DFT results

With DFT (PBEsol), we obtain for La2Y2PtCu3 (space group Pmm2) (Pmm2 order with 50% unlike pairs) a volume of 23 Å^3/atom.